| Formula | Symmetry | Case | Theory | Remark | Result |
|---|---|---|---|---|---|
| ytterbium-doped GaN, hexagonal BN-like polymorph with planarity enforced, 16.7% cation-site doping | - | σ = 0, single SQS configuration, Ga40Yb8N48 | DFT (LDA) | not checked against measurements | energy relative to the wurtzite phase 340.8 meV per formula unit |
| dried a-SiO2 with strained, exposed Si atoms and 1.4 free OH groups per nm² | - | C atom (bonded to 3 H and C) of intact adsorbed SiMe3(OEt), adsorbate coverage of 0.69 per nm² | r²SCAN on r²SCAN+rVV10 geometries | one small patch, and a learned potential made the glass; the surface is metastable, as it has a lower form | Bader charge of C (ground state) 0.04 e; Bader charge of C (with the core hole, counting its charge) -1.11 e; adsorbate's gain of Bader electrons with the core hole (which overstates the charge transfer) 0.07 |
| the reaction Mo(N(CH3)2)2(NH2)* → Mo(N(CH3)2)2(NH)* + H* on Mo/N-terminated β-Mo2N(001) | - | - | rev-vdW-DF2 | this method puts whole depositions too far uphill | reaction energy (each species adsorbed separately) -0.22 eV |
| a-In-Zn-O (cation ratio In:Zn = 2:1) | - | In atom (bonded to 6 O; 3.92 Å from the defect) at an O vacancy (charge +2; the missing O was bonded to 3 In; nearest metals In at 2.2 Å, In at 2.2 Å, In at 2.8 Å, In at 3.3 Å and In at 3.6 Å) | DFT-r2SCAN | not checked against measurements; a learned potential made the glass; includes a lasting rearrangement of the glass; without the cell's charged background, about 0.2 eV higher per unit of positive charge; with the core hole its sign may differ | initial-state In 1s binding-energy shift (relative to its element's mean in the defect-free film) 0.00 eV; initial-state In 1s binding-energy shift (relative to the same atom without the defect) 0.31 eV |
| SiF2 adsorbed on Si(100)-(2×1), with one OH and one H on each dimer, and every OH on the same side of the row | - | coverage 0.85 per nm², intact | ωB97M-V//r²SCAN+rVV10 | not checked against measurements; at best metastable, as a reacted form is lower in r2SCAN+rVV10 | adsorption energy (negative if bound) -0.96 eV |
| I atom transfer from adsorbed AlClI3 to the Al-terminated Al3Ti(110) surface, leaving AlClI2* | - | - | rev-vdW-DF2 | this method missed its lab check; a bond is so stretched that an adsorbate may be little more than its pieces; further bonds break past the saddle | activation barrier from the adsorbed reactant 0.01 eV |
| isolated neutral He–Ca diatomic system | - | minimum-energy electronic state among those found | scalar-relativistic r²SCAN | - | energy of the next electron configuration found above the lowest (0.05 Å apart) 0.05 eV; energy of the next electron configuration found above the lowest (0.07 Å apart) 0.16 eV; energy of the next electron configuration found above the lowest (0.1 Å apart) 0.04 eV; energy of the next electron configuration found above the lowest (0.125 Å apart) 0.38 eV; energy of the next electron configuration found above the lowest (0.15 Å apart) 0.21 eV; energy of the next electron configuration found above the lowest (0.2 Å apart) 0.59 eV |
| bare tungsten(110) | - | reaction Mo(PhEt)2 → C16H19Mo* + H* (by C-H scission; Mo(PhEt)2 = bis(ethylbenzene)molybdenum) at a full inhibitor layer of bis(dimethylamino)dimethylsilane (bound by SiMe2(NMe2)2 → SiC4H12N* + C2H6N*; 1.3 per nm²), 1.48 nm² periodic slab model | rev-vdW-DF2//r²SCAN+rVV10 | not checked against measurements; the inhibitors move aside, over an unknown barrier | activation barrier (from the adsorbed state) 1.40 eV |
| bare Co(0001) | - | surface Co atom (bonded to 9 Co, and to 2 F of the adsorbate; 0.1 Å above the adsorbate-free surface's top heavy atom) beside reacted ClF3 (split into Cl (on Co) and 3 × F (on Co)), coverage 1.19 per nm² | r²SCAN ΔSCF on r²SCAN+rVV10 geometries | its lab check passed, but had no case like this; its calibration, in a metal, may not carry over; other products may be lower; about the mean of a spin-split line | core-level Co 2p3/2 binding energy (from the Fermi level, calibrated to one measured line) 778.40 eV |
| CN(ads) → C(ads) + N(ads) on Ru(10-15) | - | - | RPBE//rev-vdW-DF2 | not checked against measurements | reaction energy (each species adsorbed separately) -0.02 eV |
| TiN(001)/m-ZrO2(010)/TiN(001) (+5.5 O/nm²) | - | O atom (bonded to 1 Al at 1.85 Å and 3 Zr at 2.27 to 2.29 Å; bonded to the added Al; 4.4 Å into the monoclinic ZrO2(010) from the electrode's outer plane) at Al on Zr's site (3.4 Å into the monoclinic ZrO2(010) from the electrode's outer plane) in a stack | r²SCAN ΔSCF | atoms' shifts narrowly missed their lab check; one small model of the interface; includes a wider rearrangement of the stack; atoms move off their sites; the oxide's binding energies are probably too high | core-level O 1s binding energy (from the Fermi level, calibrated to one measured line) 530.96 eV |
| interstitial C at the coincidence interface of Al3Sc(111) with two sheets of graphene | - | 0.87 nm² per solute atom, 3:16 coincidence of surface unit cells, 30° in-plane rotation, strain in graphene of 1.8% and 1.8% | rev-vdW-DF2 | the same calculation in r2SCAN missed its lab check; an idealized interface, with no sites tried inside the graphene | Rice-Wang change in the work of separation per solute atom (negative if embrittling) (solute on the Al3Sc fracture surface) 0.01 eV |
| Ga2O3 (amorphous) | - | Ga atom (neighbours O at 1.85, 1.85, 1.92, 1.93 and 2.14 Å; nearest metal Ga at 2.93 Å; 4.98 Å from the defect) at an O vacancy holding one H (charge 0; as H on metal; the missing O was bonded to 3 Ga; nearest metals Ga at 1.7 Å, Ga at 1.8 Å, Ga at 1.9 Å, Ga at 3.3 Å and Ga at 3.3 Å) | LAK on r²SCAN geometries | not checked against measurements; a learned potential made the glass; the isotropic part lacks core polarization; this form is never the stable one in HSE06 | isotropic ⁶⁹Ga hyperfine coupling 60.2 MHz; principal ⁶⁹Ga hyperfine value (smallest in size) 58.3 MHz; principal ⁶⁹Ga hyperfine value (middle in size) 58.5 MHz; principal ⁶⁹Ga hyperfine value (largest in size) 63.9 MHz |
| amorphous WO3 with an OH density of 4.1 nm⁻², as a model of native W oxide | - | MoO2Cl2 adsorbed on a full inhibitor layer of (dimethylamino)trimethylsilane (bound by SiMe3(NMe2) + H* → SiC3H9* + C2H7N; 2.7 per nm²), at a gas pressure of 10 Pa, in a 1.46 nm² simulation cell | transition-state theory on rev-vdW-DF2//r²SCAN+rVV10 | not checked against measurements; one patch of a glass that a learned potential made; with estimated vibrations | log10 of the equilibrium fractional coverage by the intact molecule, ignoring reactions (400 °C) -10.8 |
| InGaZnO4 (amorphous) | - | O atom (bonded to 2 In and 2 Ga; 3.97 Å from the defect) at an O vacancy holding one H (charge -1; as H on metal; the missing O was bonded to 3 In and 1 Zn; nearest metals Zn at 1.6 Å, In at 1.9 Å, In at 2.4 Å, In at 2.4 Å and Ga at 3.5 Å) | HSE06 on r²SCAN geometries | such values missed their lab check; a learned potential made the glass; metals trap two of the electrons, and in HSE06 such forms are almost never as stable as charge +1 | quadrupole coupling C_Q of ¹⁷O -1.69 MHz |
| β-Si3N4(0001) surface terminated with 6.0 OH nm⁻² and 6.0 NH nm⁻² | - | reaction O-H* + HfCp(NMe2)3 → O-Hf(C5H5)(NMe2)2* + HNMe2 (HfCp(NMe2)3 = (cyclopentadienyl)tris(dimethylamido)hafnium), at a gas pressure of 10 Pa, in a 1.50 nm² simulation cell | transition-state theory on ωB97M-V//r²SCAN+rVV10 | r2SCAN+rVV10 missed its lab check on sticking probabilities; an upper limit; no saddle was found; the slab has a lower form | log10 of the reaction probability per collision (250 °C) 0.0 |
| bare noncrystalline Al2O3 | - | (dimethylamino)trimethylsilane adsorbed, 1.11 nm² periodic slab model | HSE06-D3(BJ)//r²SCAN+rVV10 | not checked against measurements; one patch of a glass that a learned potential made | molecular adsorption energy (negative if bound) -1.98 eV |
| aqueous conversion of [Cr(C2H4NO2)(H2O)4]²⁺ (octahedral, quartet, ligand bound by 1 amine N and 1 carboxyl O) to [Cr(C2H5NO2)(OH)(H2O)4]²⁺ (octahedral, quartet, ligand bound by 1 carboxyl O, protonated at amine N) | - | balanced by liquid water; ligand, in any protonation state: glycinate | LC-ωPBE-D3(BJ)/SMD//B3LYP-D4 with no outer waters | not checked against measurements | standard Gibbs energy change at 25 °C 13.4 kJ/mol |
| H3O⁺-mediated Ga–O bond hydrolysis in Ga(OH)2(H2O)–OGa(OH)2(H2O) (Ga2O3 cluster model) in aqueous solution | - | 3 more waters included explicitly, 1 mol dm⁻³ etchant, proceeds by hydrolysis | ωB97M-V/SMD//B3LYP-D4 | this method missed its lab check; includes the metal's uptake of water; the metal may hold too few waters; forms with a further bridge, which can be much lower, were left out | electronic energy of the reactant complex relative to the separated reactants -112.8 kJ/mol; electronic energy of the transition state relative to the separated reactants (Ga-O breaks) -68.5 kJ/mol; electronic energy of the product complex relative to the separated reactants -86.3 kJ/mol |
| CH2C(O)CHC(CH2)O adsorbed on Sc/Si-terminated ScSi(010) (axes c < a < b) | - | - | r²SCAN+rVV10//rev-vdW-DF2 | the same calculation in rev-vdW-DF2 missed its lab check | formation energy (against CH4(g), H2O(g) and H2(g)) 2.96 eV |
| clean (111) surface of rhodium | - | surface Rh atom (bonded to H and 9 Rh, and to Si of the adsorbate; 0.1 Å above the adsorbate-free surface's top heavy atom) beside reacted SiH2I2 (split into SiH (on Rh), H (on Rh) and 2 × I (on Rh)), adsorbate coverage of 1.01 per nm² | r²SCAN ΔSCF on r²SCAN+rVV10 geometries | its lab check passed, but had no case like this; other products may be lower | core-level Rh 3d5/2 binding energy (from the Fermi level, calibrated to one measured line) 307.07 eV; core-level Rh 3d5/2 binding-energy shift (relative to the substrate's own line) -0.15 eV; initial-state part of the Rh 3d5/2 shift (relative to the substrate's own line) -0.40 eV; final-state (screening) part of the Rh 3d5/2 shift (relative to the substrate's own line) 0.25 eV |
| acetic acid adsorbed on amorphous HfO2 with 6.7 OH per nm² | - | molecularly adsorbed at 0.84 per nm² | RPA+rSE@PBEsol//r²SCAN+rVV10 | not checked against measurements; one small patch, and a learned potential made the glass | adsorption energy (negative if bound) -1.29 eV |
| amorphous 1:3:2 indium-gallium-zinc oxide | - | O atom (bonded to 2 In and 1 Ga; 2.75 Å from the defect) at an O vacancy holding one H (charge -1; as H on metal; the missing O was bonded to 2 In and 1 Ga; nearest metals In at 1.4 Å, In at 1.8 Å, Ga at 2.3 Å, Zn at 3.4 Å and Zn at 3.4 Å) | HSE06 on r²SCAN geometries | such values missed their lab check; a learned potential made the glass; metals trap two of the electrons, and in HSE06 such forms are almost never as stable as charge +1 | quadrupole coupling C_Q of ¹⁷O 3.68 MHz |
| molybdenum | Im-3m, no. 229 | one oxygen atom captured by a single vacancy, nearest neighbors of O: 5 Mo | DFT-r2SCAN | not checked against measurements | binding energy of interstitial O to the vacancy (positive if they attract, without zero-point energy) 2.73 eV; binding energy of interstitial O to the vacancy (positive if they attract, with zero-point energy) 2.71 eV |
| LiPt7 | Fm-3m | - | DFT-PBEsol | not checked against measurements | product ρλ of resistivity and mean free path (constant mean free path) 5.21 ×10⁻¹⁶ Ω m² |
| gas-phase dissociation SnH(NMe2) → Sn(NMe2) + H | - | - | B2GP-PLYP-D3(BJ)//ωB97X-D3(BJ) | not checked against measurements | bond dissociation energy at 0 K 2.63 eV |
| amorphous phase of Al2SiO5 | - | one N2 molecule, energetically preferred site in one glass model, centered 2.71 Å from the nearest atom of the unperturbed network, closest approach N–Al at 2.34 Å | r²SCAN+rVV10 | not checked against measurements; a learned potential made the glass | solution energy (from the free gas, negative if bound) -0.38 eV; zero-point correction to the solution energy 0.05 eV |
| Pca2₁ HfO2 with Lu on 6.25% and Nb on 6.25% of the cation sites | - | zero external stress, one special quasi-random Hf28Lu2Nb2O64 cell, domain-wall-free switching with interchange of the spacer and polar layers | DFT-PBEsol | not checked against measurements | energy of the reversed state relative to the start, with the dopants left in place -0.9 meV per formula unit; spontaneous polarization (half the charge switched along c) 54.5 μC/cm² |
| a Si dangling bond (backed by one Ge, one O and one Si) with added S near the interface of HfO2/SiO2 on Si0.75Ge0.25(001) strained to Si | - | 0.6 Å into the Si0.75Ge0.25 from interface 1, the upper (001) face of Si0.75Ge0.25 against SiO2 | HISS | one site in one model; the site was built around H, so may be tight; a lower structure may be missing; not checked against measurements | binding energy (positive if bound) relative to a free S atom (charge 0 before and after) 3.35 eV; binding energy (positive if bound) relative to a free S atom (charge -1 before and after) 4.40 eV; binding energy (positive if bound) relative to a free S atom (Fermi level at mid-gap of Si0.75Ge0.25) 3.55 eV; binding energy (positive if bound) relative to a free S atom (Fermi level at the CBM of Si0.75Ge0.25) 4.13 eV |
| the gas-phase dissociation NbCl4(NHMe) → NbCl3(NHMe) + Cl | - | - | PBE0-D3(BJ)//ωB97X-D3(BJ) | not checked against measurements | bond dissociation energy at 0 K 3.01 eV |
| isolated Cu adatom on Cu(100) with 0.25 ML of Si substituted into the surface layer | - | - | DFT-PBEsol | not checked against measurements; the added element's arrangement is assumed | hopping diffusion barrier in the easiest direction 0.843 eV; barrier for exchange with a surface atom 0.315 eV |
| Ir(111), with a quarter layer of O in fcc hollows (2×2) | - | Cl atom (bonded to Ta; Cl-Ta 2.34 Å) of intact adsorbed TaCl5, coverage 0.98 per nm² | RPBE ΔSCF on r²SCAN+rVV10 geometries | not checked against measurements; at best metastable, as a reacted form is lower; a bond of the surface opens | core-level Cl 2p3/2 binding-energy shift (relative to Cl bonded to Ta in gaseous TaCl5, 2.27 Å from its heavy neighbour, after adding the adsorbate-free surface's work function) -3.07 eV |